Computed values

| Crystal | Case | Theory | Remark | Lower limit of log_10[R_uptake(Cu(111))/R_uptake(Ta2O5)] at 150 °C | Lower limit of log_10[R_uptake(Cu(111))/R_uptake(Ta2O5)] at 250 °C | Lower limit of log_10[R_uptake(Cu(111))/R_uptake(Ta2O5)] at 350 °C | Upper estimate of log10 of the uptake rate on Cu(111) relative to Ta2O5 at 150 °C | Upper estimate of log10 of the uptake rate on Cu(111) relative to Ta2O5 at 250 °C | Upper estimate of log10 of the uptake rate on Cu(111) relative to Ta2O5 at 350 °C |
|---|---|---|---|---|---|---|---|---|---|
| clean Cu(111) compared with amorphous Ta2O5 with an OH density of 4.7 nm⁻² | initial uptake of methoxo(methyl)bis(methylcyclopentadienyl)hafnium with no inhibitor, at 10 Pa precursor | transition-state theory on rev-vdW-DF2//r²SCAN+rVV10 (no better than guessing on published processes) | this method missed its lab check on sticking probabilities; first steps on ideal surfaces, not a film's selectivity; one patch of a glass that a learned potential made; the limits are for a further step that takes 1 s or no time; the slab has a lower form; this approach missed its lab check on selectivity; uptake on Cu(111) may be too high | -11.7 | -10.8 | -9.5 | -3.4 | -4.1 | -3.9 |